DFT results

According to DFT (LDA), the Cu2Y2Mg(100) surface (P4/mbm, no. 127) (film thickness 3.8 Å) has a WF of 2.65 eV.
At the DFT (r2SCAN) level, the PdCoTi4(110) surface (P4/mmm, no. 123) (film thickness 8.5 Å) shows a WF of 3.95 eV.
At the WC level, the AlZnPdBa(11-20) surface (R3m, no. 160) (film thickness 8.7 Å) shows a WF of 2.64 eV.
At the DFT (r2SCAN) level, the ZnTi2N(001) surface (Cmcm, no. 63) (film thickness 8.3 Å) shows a WF of 3.85 eV.
According to hybrid DFT (HSE06), the point defect P_Se (site 3 of 3) in a sheet of ordered ZrS0.5Se1.5 (site fraction 1/18) (remark: doubtful: the k-mesh, or the interpolation on it, may be too coarse) has a WF of 6.17 eV.
According to DFT (PBEsol), a (10-10)-cut slab of IrRu2Sc3 (parent-cubic {211} orientation, thickness of about 8 Å, with replacement of the outermost iridium by platinum) has a WF of 3.71 eV.
At the HISS level, a (10-10) film of Y3PTe2 (about 11 Å thick (on the ordered crystal's own axes), with S for the outermost Te) shows a WF of 3.26 eV.
According to DFT (PBEsol), the IrLa(10-10) surface (P63/mmc, no. 194) (film thickness 15.4 Å) has a WF of 2.23 eV.
At the DFT (PBEsol) level, the MnP-type palladium monosilicide(110) surface (Pnma, no. 62) (film thickness 7.3 Å) shows a WF of 4.67 eV.
According to DFT (r2SCAN), the (100) surface of BaWFeP2 (I-4m2) (5.8 Å film) (remark: doubtful) has a WF of 3.50 eV.
At the DFT (r2SCAN) level, the Zn2Au2LaMg(10-10) surface (P-3m1, no. 164) (film thickness 3.9 Å) shows a WF of 4.11 eV.
According to BEEF-vdW, the Ni2CoRu(11-20) surface (P-6m2, no. 187) (film thickness 7.6 Å) has a WF of 4.73 eV.